Formula, Case, Theory, Remark, Result
α-quartz SiO2(0001) with 9.7 geminal silanols per nm², "ordered monolayer of the silanetriol C11H26O4Si (O-H* + R-Si(OH)3 → O-Si(OH)2R* + H2O, R = 11-hydroxyundecyl), 4.87 molecules per nm², 1 per cell", optB88-vdW on rev-vdW-DF2 geometries, not checked against measurements; the silanes aren't cross-linked; includes a rearrangement of the surface, monolayer formation energy per molecule from the uncoated substrate and the vapor (negative values favorable) -1.83 eV
As in place of one Rh atom 1.2 Å below the Rh(110) surface, As relaxes off the site, rev-vdW-DF2, -, Δz of As from the topmost clean-surface atoms (positive outward) 0.59 angstrom; As displacement from the ideal lattice site 1.79 angstrom; nearest-neighbor As–Rh distance 2.40 angstrom; As Bader charge 0.18 e; max. host atom displacement 0.04 angstrom
gaseous Ir(O2CH)3⁺, "doublet, cation of: tris(formato)iridium", ωB97X-D3(BJ), -, Ir(center)–O(ligand) distance 2.023 angstrom; smallest ∠(O–Ir–O) 64 degrees; ∠(O–Ir–O)_max 168 degrees
OH-terminated amorphous Al₂O₃ (7.2 OH nm⁻²), "reaction O-H* + MoOF4 → O-MoOF3* + HF at a full inhibitor layer of bis(dimethylamino)dimethylsilane (bound by SiMe2(NMe2)2 + H* → SiC4H12N* + C2H7N; 1.8 per nm²), slab cell with a surface area of 1.11 nm²", r2SCAN+rVV10, one patch of a glass that a learned potential made; the slab has a lower form, r‡(H–F) for the reacting atoms 1.20 angstrom; r‡(Mo–O) for the reacting atoms 1.92 angstrom; r‡(O–H) for the reacting atoms 1.17 angstrom; r‡(Mo–F) for the reacting atoms 2.20 angstrom
W(110) (clean surface), "reaction Hf(NMe2)4 → Hf(NMe2)3* + NMe2* (Hf(NMe2)4 = tetrakis(dimethylamido)hafnium), in-plane cell area 1.13 nm², pressure of the gas 10 Pa", transition-state theory on rev-vdW-DF2//r2SCAN+rVV10, "this method missed its lab check on sticking probabilities; a higher saddle may lie on the way; the product can fall back, so it assumes a further step that takes 1 s; with estimated vibrations", "log10 of the net rate per site in s⁻¹ at 150 °C, for this reaction in the absence of competing ones 3.8; log10 of the net rate per site in s⁻¹ at 250 °C, for this reaction in the absence of competing ones 3.2; log10 of the net rate per site in s⁻¹ at 350 °C, for this reaction in the absence of competing ones 2.8; log10 of the net rate per site in s⁻¹ at 450 °C, for this reaction in the absence of competing ones 2.4"
amorphous InGaZnO₄ generated with a cooling rate of 3 K/ps, "In atom (bonded to 5 O; 3.41 Å from the defect) at an O vacancy (charge +2; the missing O was bonded to 1 In and 2 Ga; nearest metals Ga at 2.4 Å, Zn at 2.7 Å, Ga at 2.7 Å, In at 2.8 Å and Zn at 2.8 Å)", HSE06 on r2SCAN geometries, "such values missed their lab check, which had only other elements; a learned potential made the glass", ¹¹⁵In NQCC (C_Q) 116 MHz
a free-standing (010) film of 6 cation layers cut from monoclinic (P21/c) Hf0.5Zr0.5O2, "Hf and Zr in alternate planes, with 3 H2O taken up on each face per 27 Å² cell", one-shot HSE06 on r2SCAN+rVV10 orbitals and geometries, not checked against measurements; some molecules are loosely bound and turn easily; sensitive to the arrangement of H; the k-mesh can miss a band edge, ionization energy (IE) on the side with the higher vacuum energy 6.61 eV; ionization energy (IE) on the side with the lower vacuum energy 6.54 eV; electron affinity E_ea of the termination with the higher vacuum energy 0.99 eV; lower-vacuum-level-side electron affinity 0.92 eV; calculated band gap E_g (counting any surface states) 5.61 eV
Co/Si-terminated CoSi(100) slab with Cl substituted for one of its top-layer Si atoms, off-site relaxation of Cl, rev-vdW-DF2, -, Δz of Cl from the topmost clean-surface atoms (positive outward) 1.05 angstrom; Cl displacement from the ideal lattice site 1.43 angstrom; nearest-neighbor Cl–Co distance 2.24 angstrom; Cl Bader charge -0.50 e; max. host atom displacement 0.10 angstrom